At the r2SCAN level, Bi2CdO4 [I41/amd] shows a convex hull distance ΔE_hull of 0.0 meV atom⁻¹, a cohesive energy of the solid of 3.71 eV/atom, a theoretical density of 7.96 g/cm3 and a ΔH_f (incl. SOC) of -1.169 eV/atom. According to r2SCAN, orthorhombic Hf₃NiC [Cmcm, no. 63] has a first-neighbor distance r(Hf–C) of 2.27 angstrom and a first-neighbor distance r(Hf–Ni) of 2.62 angstrom.